Compound & Symmetry & Case & experiment & Functional & Result \\
\hline
Co$_{2}$O$_{6}$PtSr & No. 149 & - & - & r²SCAN+U & volumetric mass density 6.39 g/cm³; E$_{hull}$ (compound itself excluded from the hull) 3 meV atom⁻¹ \\
At$_{17}$Ca$_{4}$Gd$_{3}$ & No. 8 & - & - & r²SCAN & volumetric mass density 5.76 g/cm³; E$_{hull}$ (compound itself excluded from the hull) 53 meV atom⁻¹ \\
CdCsLaTe$_{3}$ & No. 63 & - & density = 5.404 g/cm³ (orthorhombic, calculated from X-ray cell) & r²SCAN & volumetric mass density 5.18 g/cm³; E$_{hull}$ (compound itself excluded from the hull) -21 meV atom⁻¹; cohesive energy 3.47 eV/atom \\
CrPV & No. 129 & nonmagnetic calculation & - & GGA-PBE & volumetric mass density 6.05 g/cm³; cohesive energy 4.82 eV/atom; total density of states (TDOS) at E$_{F}$ 1.37 per eV per atom \\
Cl$_{4}$HN & No. 11 & - & - & r²SCAN+D4 & volumetric mass density 1.95 g/cm³; E$_{hull}$ (compound itself excluded from the hull) 317 meV atom⁻¹ \\
Cl$_{3}$KNi & No. 74 & - & - & r²SCAN+U & volumetric mass density 3.03 g/cm³; E$_{hull}$ (compound itself excluded from the hull) 40 meV atom⁻¹ \\
CaHfF6 & Fm-3m & - & - & r²SCAN & volumetric mass density 3.59 g/cm³; E$_{hull}$ (compound itself excluded from the hull) 26 meV atom⁻¹; cohesive energy 5.85 eV/atom \\
MoCoP & P-62m & - & - & r²SCAN & volumetric mass density 8.60 g/cm³; E$_{hull}$ (compound itself excluded from the hull) 7 meV atom⁻¹; cohesive energy 5.13 eV/atom; total density of states (TDOS) at E$_{F}$ 0.51 per eV per atom \\
CSiTa$_{2}$V & No. 63 & - & - & r²SCAN & volumetric mass density 11.23 g/cm³; E$_{hull}$ (compound itself excluded from the hull) 42 meV atom⁻¹; cohesive energy 7.23 eV/atom; total density of states (TDOS) at E$_{F}$ 0.44 per eV per atom \\
CrMoNa$_{2}$O$_{4}$ & No. 10 & - & - & r²SCAN+U & volumetric mass density 4.89 g/cm³ \\
LiTaW2B6 & P-1 & - & - & GGA-PBE & volumetric mass density 10.94 g/cm³; cohesive energy 6.86 eV/atom; total density of states (TDOS) at E$_{F}$ 0.19 per eV per atom \\
BLu$_{3}$O$_{6}$ & No. 14 & - & - & r²SCAN & volumetric mass density 8.71 g/cm³; E$_{hull}$ (compound itself excluded from the hull) 120 meV atom⁻¹; cohesive energy 7.10 eV/atom \\